Simulation summary

| Compound | Case | Theory | Remark | Reaction energy of passivation with H$_2$ as the atomic reservoir, E$_F$ at midgap of amorphous InGaZnO$_4$ (negative if exothermic) [eV] |
|---|---|---|---|---|
| an O vacancy with added 2 H near the interface of amorphous SiO2 on amorphous InGaZnO4 | 3.3 Å into the amorphous InGaZnO4 from interface 1 | HISS | one site in one model; includes a wider rearrangement of the stack; a lower structure may be missing; the passivant doesn't stay bonded at the defect; an unsure charge correction; not checked against measurements | -3.49 |